## am-InGaZnO4, In atom (bonded to 5 O; to 4 O without the defect; 3.68 Å from the defect) at interstitial H (charge -1; as a hydroxyl; nearest metals Ga at 2.4 Å, In at 2.6 Å, Ga at 2.7 Å, Zn at 2.8 Å and In at 3.3 Å)
LAK on r2SCAN geometries results
remark: such values missed their lab check, which had only other elements; a learned potential made the glass; it may ionize in a larger cell; metals trap two of the electrons, and in HSE06 such forms are almost never as stable as charge +1
¹¹⁵In quadrupolar coupling constant C_Q: -194 MHz